Simulation summary

FeCoNi (P3m1, #156) | MACE-MPA-0 (machine-learned potential) | formation energy: 0.03 eV/atom
SnGeS₂Te₂ (Pm, #6) | SevenNet-0 (machine-learned potential) (remark: doubtful: it includes the strain energy of another functional's geometry) | formation energy: -0.17 eV/atom
CdZn₄O₅ (R3m, #160) | BLYP (remark: doubtful: it includes the strain energy of another functional's geometry) | formation energy: -1.52 eV/atom
CuCoS₂ (R-3m, #166) | PBEsol | formation energy: -0.26 eV/atom
hexagonal cadmium selenide | PBEsol | formation energy: -0.56 eV/atom [lab value: formation enthalpy = -142 kJ/mol (α, 298.15 K, third-law evaluation of vapour pressures, Knudsen torsion effusion)]
HgO (F-43m) | WC | formation energy: -0.36 eV/atom [lab value: HgO (red, Pnma): formation enthalpy = -90.8 kJ/mol, or -0.471 eV/atom (298.15 K)]
WMoN₂ (P-3m1, #164) | PBE (remark: doubtful: it includes the strain energy of another functional's geometry) | formation energy: -0.30 eV/atom
GeO₂ (germanium dioxide) (C2, #5) | PBE | formation energy: -1.59 eV/atom [lab value: GeO2 (phase not stated): formation enthalpy = -580 kJ/mol (298 K)]